r²SCAN run on O6Rb2TeW (R3m) finished: net moment = 0.00 μB per atom
r²SCAN+rVV10 run on As8CaGe4Mg3 (P-4) finished: shear modulus = 19 GPa, Young's modulus = 50 GPa
r²SCAN+rVV10 run on ruthenium molybdenum telluride (RuMo2Te4) (P-1) finished: volume = 25.2 Å³ per atom
r²SCAN run on sodium beryllium phosphide (NaBeP) (P4/nmm) finished: energy of formation = -0.56 eV per atom
Boltzmann equation in r²SCAN run on GeO13Pb2Ta4 (P21), temperature: 300 finished: mean width of the phonons, as a share of their frequency, in r2SCAN at 300 K = 3.3 %, share of the lattice thermal conductivity that is tunnelling between modes at 300 K by the Boltzmann equation in r2SCAN = 41.67 %
r²SCAN+U run on ZnNi2O4 (I41/amd) finished: density = 5.93 g/cm³, energy above competing phases = -17 meV/atom
r²SCAN+rVV10 run on As2MoTe2 (P3m1) finished: bulk modulus = 33 GPa
r²SCAN run on ordered Ga0.75Al0.25N (Pmn21) finished: mean energy of the longitudinal polar phonons = 95 meV, electronic permittivity behind the polarons = 5.06, static permittivity behind the polarons = 9.4
MPB, on r²SCAN with the gap of HSE06 run on lutetium scandium aluminum oxide (LuScAl2O6) (Pmc21) finished: shortest wavelength at which a waveguide's dispersion is anomalous = 516 nm
r²SCAN run on CrGa5Li5Mn4Te15 (Cm), temperature: 300 (remark: without scattering by spins) finished: lattice thermal conductivity in its best direction at 300 K by the Boltzmann equation in r2SCAN = 1.13 W/(m K), mean lattice thermal conductivity with one isotope of each element at 300 K by the Boltzmann equation in r2SCAN = 0.97 W/(m K), lattice thermal conductivity along a at 300 K by the Boltzmann equation in r2SCAN = 0.69 W/(m K), lattice thermal conductivity along b at 300 K by the Boltzmann equation in r2SCAN = 1.13 W/(m K), lattice thermal conductivity along c at 300 K by the Boltzmann equation in r2SCAN = 1.06 W/(m K)
r²SCAN run on (110)-oriented zinc-blende cobalt mononitride surface finished: work function = 5.08 eV
phonons alone in r²SCAN, at 300 K run on C6GeLa2Zn (P-6m2), spin-orbit: if heavy finished: phonon-limited resistivity at 300 K in r2SCAN, with any correction for spin-orbit coupling = 23.69 μΩ cm, mean free path of electrons at 300 K in r2SCAN, with any correction for spin-orbit coupling = 11.9 nm